Computed values

ωB97M-V//ωB97X-D3(BJ) run on gaseous WOBr3⁻, triplet, anion of: tribromooxotungsten (remark: the singlet is spin-contaminated, so the true gap is probably about twice this) finished: ΔE_elec(singlet − triplet) = 0.29 eV